The reaction GaCl3 → GaCl2* + Cl* on amorphous Al<sub>2</sub>O<sub>3</sub> surface with an OH density of 7.2 nm⁻² (1.11 nm² cell, gas at 10 Pa) was studied in transition-state theory on ωB97M-V//r2SCAN+rVV10 (remark: r2SCAN+rVV10 missed its lab check on sticking probabilities; a higher saddle may lie on the way; includes a surface proton's move; one patch of a glass that a learned potential made; other bonds change too; the slab has a lower form), where its log10 of the first-order rate constant for reaction of the adsorbed species, in s⁻¹, at 250 °C equals 8.0. The reaction HfCp(OMe)3 → Hf(C5H5)(OMe)2* + OMe* (HfCp(OMe)3 = (cyclopentadienyl)trimethoxohafnium) on amorphous HfO<sub>2</sub> surface with an OH density of 6.7 nm⁻² (1.19 nm² cell, gas at 10 Pa) was studied in transition-state theory on ωB97M-V//r2SCAN+rVV10 (remark: r2SCAN+rVV10 missed its lab check on sticking probabilities; a lower path may exist; one patch of a glass that a learned potential made; with estimated vibrations), where its log10 of the first-order rate constant for reaction of the adsorbed species, in s⁻¹, at 250 °C equals 0.8. Within transition-state theory on optB88-vdW//r2SCAN+rVV10, the reaction [C6H4N3]* + HfCl4 → Cl* + [C6H4N3]HfCl3 at a full inhibitor layer of benzotriazole (bound by benzotriazole + OH* → C6H4N3* + H2O; 2.1 per nm²) on amorphous SiO2 with 4.1 OH per nm² (1.45 nm² cell, gas at 10 Pa) (remark: not checked against measurements; an unconfirmed saddle; one patch of a glass that a learned potential made; the slab has a lower form; with estimated vibrations) is found to have a log10 of the first-order rate constant for reaction of the adsorbed species, in s⁻¹, at 250 °C of -1.9. The reaction Ru(EtCp)2 → Ru(EtCp)* + EtCp* (Ru(EtCp)2 = bis(ethylcyclopentadienyl)ruthenium) at a full inhibitor layer of pyridine (bound by pyridine → C5H4N* + ½ H2; 4.7 per nm²), less one molecule per cell, on clean (110) facet of W (1.48 nm² cell, gas at 10 Pa) was studied in transition-state theory on rev-vdW-DF2//r2SCAN+rVV10 (remark: not checked against measurements; a spectator ligand has slipped on or left its metal; from a constrained structure, not a true saddle; the inhibitors move aside, over an unknown barrier; the true top may be higher; with estimated vibrations), where its log10 of the first-order rate constant for reaction of the adsorbed species, in s⁻¹, at 250 °C equals -12.9. The reaction N-H* + SiH3(NSi2H6) → N-SiH3* + disilazane on amorphous Si<sub>3</sub>N<sub>4</sub> with surface densities of 4.3 NH<sub>2</sub> and 4.3 NH per nm² (1.16 nm² cell, gas at 10 Pa) was studied in transition-state theory on ωB97M-V//r2SCAN+rVV10 (remark: r2SCAN+rVV10 missed its lab check on sticking probabilities; its edge-sharing tetrahedra may be unusually reactive; one patch of a glass that a learned potential made; the slab has a lower form; with estimated vibrations), where its log10 of the first-order rate constant for reaction of the adsorbed species, in s⁻¹, at 250 °C equals 2.0. The reaction pyridine → C5H4N* + H* (by C-H scission, with the H going to the surface's N) on bare TiN(100) (1.16 nm² cell, gas at 10 Pa) was studied in transition-state theory on optB88-vdW//r2SCAN+rVV10 (remark: r2SCAN+rVV10 missed its lab check on sticking probabilities; its electronic state is in doubt; with estimated vibrations), where its log10 of the first-order rate constant for reaction of the adsorbed species, in s⁻¹, at 250 °C equals 3.2. The reaction Hf(NO3)4 → Hf(NO3)3* + NO3* on amorphous WO3 with 4.1 OH per nm² (a model of tungsten's native oxide) (1.46 nm² cell, gas at 10 Pa) was studied in transition-state theory on optB88-vdW//r2SCAN+rVV10 (remark: r2SCAN+rVV10 missed its lab check on sticking probabilities; one patch of a glass that a learned potential made; the saddle covers only part of the step; with estimated vibrations), where its log10 of the first-order rate constant for reaction of the adsorbed species, in s⁻¹, at 250 °C equals 7.0. Within transition-state theory on optB88-vdW//r2SCAN+rVV10, the reaction Ru(chd)(CO)3 → Ru(chd)(CO)2* + CO* (Ru(chd)(CO)3 = tricarbonyl(1,3-cyclohexadiene)ruthenium) at a full inhibitor layer of butanal (bound by butanal → C4H7O* + ½ H2; 3.8 per nm²), less one molecule per cell, on clean (0001) facet of Ru (1.57 nm² cell, gas at 10 Pa) (remark: not checked against measurements; from a constrained structure, not a true saddle; the inhibitors move aside, over an unknown barrier; the rate leaves out the wait in a deeper state, so may be far too fast; the top may be a constrained point on the way into the layer; with estimated vibrations) is found to have a log10 of the first-order rate constant for reaction of the adsorbed species, in s⁻¹, at 250 °C of 5.1. The reaction Zr(NMe2)4 → Zr(NMe2)3* + NMe2* (Zr(NMe2)4 = tetrakis(dimethylamido)zirconium) at a full inhibitor layer of acetic acid (bound by AcOH → C2H3O2* + ½ H2; 6.7 per nm²) on bare Cu(111) (1.48 nm² cell, gas at 10 Pa) was studied in transition-state theory on optB88-vdW//r2SCAN+rVV10 (remark: not checked against measurements; an unconfirmed saddle; the inhibitors move aside, over an unknown barrier; with estimated vibrations), where its log10 of the first-order rate constant for reaction of the adsorbed species, in s⁻¹, at 250 °C equals -3.3. Within transition-state theory on rev-vdW-DF2//r2SCAN+rVV10, the reaction Hf(NMe2)4 → Hf(NMe2)3* + NMe2* (Hf(NMe2)4 = tetrakis(dimethylamido)hafnium) at a full inhibitor layer of 3-hexyne (bound by hexyne + H* → C6H11*; 2.8 per nm²), less one molecule per cell, on Cu<sub>2</sub>O(100) with a bridging OH density of 5.6 nm⁻², as a model of the native oxide on Cu (1.43 nm² cell, gas at 10 Pa) (remark: not checked against measurements; an unconfirmed saddle; with estimated vibrations) is found to have a log10 of the first-order rate constant for reaction of the adsorbed species, in s⁻¹, at 250 °C of -2.6. Within transition-state theory on rev-vdW-DF2//r2SCAN+rVV10, the reaction Hf(OtBu)4 → Hf(OtBu)3* + OtBu* (Hf(OtBu)4 = tetrakis(tert-butoxo)hafnium) on bare C54-TiSi2(001) (1.57 nm² cell, gas at 10 Pa) (remark: this method missed its lab check on sticking probabilities; the saddle may be that of another motion; the slab has a lower form) is found to have a log10 of the first-order rate constant for reaction of the adsorbed species, in s⁻¹, at 250 °C of 7.2. The reaction O-H* + HfCpCl3 → O-HfCl3* + CpH (HfCpCl3 = trichloro(cyclopentadienyl)hafnium) on amorphous TiO<sub>2</sub> surface with an OH density of 4.1 nm⁻² (1.46 nm² cell, gas at 10 Pa) was studied in transition-state theory on HSE06-D3(BJ)//r2SCAN+rVV10 (remark: r2SCAN+rVV10 missed its lab check on sticking probabilities; one patch of a glass that a learned potential made; with estimated vibrations), where its log10 of the first-order rate constant for reaction of the adsorbed species, in s⁻¹, at 250 °C equals 1.5.